Simulation summary

rev-vdW-DF2 predicts that the band of the torsion of CH3 bonded to N (mixed with the skeletal bend at Hf bonded to three N and O; rock of CH3 bonded to N; 2 modes per cell) at the reacting site after the step Zn-O-H* + Hf(NMe2)4 → Zn-O-Hf(NMe2)3* + HNMe2 (earlier: ZnMe2 binds at O-H and loses Me as CH4, then H2O replaces the grafted group's Me with OH, releasing CH4) on low-cristobalite SiO2(101) (single-silanol coverage: 4.9 nm⁻²) (cell area 1.6 nm²) (remark: not checked against measurements; the product may have lower forms) has an infrared intensity (per cell, field normal to the surface) of 5.3 km/mol.